bare GaP (110) surface, reaction Zn(C2H5)2(g) → ZnC2H5* + C2H5* (dissociative adsorption; ZnC2H5 goes to the P atom and C2H5 to the Ga atom) at two bonded surface atoms (bare Ga and bare P), A_cell = 1.25 nm² by RPBE//r2SCAN+rVV10 (remark: not checked against measurements) => energy of adsorption of the unreacted species (exothermic taken as negative) 0.30 eV, energy of reaction from isolated reactants to product -0.52 eV
the reactant complex of the gas-phase ligand exchange ReCl5 + SiH2Cl2 → ReHCl4 + SiHCl3, triplet by ωB97M-V//ωB97X-D3(BJ) (remark: not checked against measurements; strong spin-orbit coupling is left out) => relative enthalpy at 298 K (vs. separated reactants) -10.0 kJ mol⁻¹
Ba/Ta co-doped tetragonal ZrO2 (P42/nmc) with 6.25% Ba and 12.5% Ta on the cation sites, 0 GPa, Zr26Ta4Ba2O64 quasirandom supercell, single configuration by DFT-PBEsol (remark: the same calculation in r2SCAN+rVV10 missed its lab check; the tetragonal cell is distorted, and is tetragonal only on average) => E − E_Pca2_1 -15.3 meV per formula unit
a free-standing (110) film of 8 cation layers cut from tetragonal (P42/nmc) HfO2, indexed on a 3.6 × 3.6 × 5.2 Å cell, bare by r2SCAN+rVV10 (remark: not checked against measurements; it may have no barrier to the lower form; only metastable) => mean bond length of oxygen with 2 cation neighbours on the face of higher vacuum level E_vac 2.03 Å, average net Bader charge of O with 2 cation neighbors at the face with the higher E_vac -1.27 e, mean bond length of oxygen with 3 cation neighbours on the face of higher vacuum level E_vac 2.09 Å, average net Bader charge of O with 3 cation neighbors at the face with the higher E_vac -1.32 e, mean bond length of oxygen with 4 cation neighbours on the face of higher vacuum level E_vac 2.24 Å, average net Bader charge of O with 4 cation neighbors at the face with the higher E_vac -1.34 e
monoclinic gallium(III) oxide, sodium atom occupying a gallium lattice site (NaGa), 6-fold O-coordinated Ga site, mean distance 2.00 Å, total magnetic moment 1 μB for q = -1 and 0 μB for q = -2 by DFT-r2SCAN (remark: such barriers missed their lab check, and real ones can be far lower) => classical e⁻ capture barrier (CCD curve crossing, q_initial = -1) 1.19 eV, Marcus barrier for electron capture in charge state -1 1.68 eV
aluminum nitride (AlN), hafnium–vacancy defect pair (HfAl–VN), defect charge -1, electron spin 1/2, point symmetry ~C1 by DFT-HSE06 => net unpaired spin on all aluminum atoms combined 0.43 electrons, net unpaired spin on all hafnium atoms combined 0.33 electrons, net unpaired spin on all nitrogen atoms combined 0.23 electrons
iridium (Ir) (Fm-3m, no. 225), decohesion at a (111) layer of interstitial nitrogen atoms, nitrogen sheet concentration 3.91/nm², equivalent to 1 in every 4 primitive planar cells, neutral supercell, split at an interlayer distance of 2.22 Å by r2SCAN+rVV10 on r2SCAN geometries (remark: not checked against measurements) => relaxed ΔW_sep per N atom (bulk-to-surface E_seg, negative if embrittling) -3.02 eV, relative change in relaxed cleavage energy compared with the pristine crystal -32.1 %, relaxed work of separation W_sep (both surfaces combined) 4.01 J/m²
amorphous HfO2 layer between (111)-oriented TiN electrodes with an additional 5.2 oxygen atoms per square nanometre, model's only O atom bonded to two Hf in the amorphous HfO2 in a stack by PBEsol on r2SCAN geometries (remark: atoms' shifts narrowly missed their lab check; one small model of the interface; the stack has a lower, rebuilt form; the shift's zero is unsure by a few tenths of an eV) => initial-state O 1s binding-energy shift (relative to the mean line 3 to 5.5 Å from the metal in the amorphous HfO2) -0.65 eV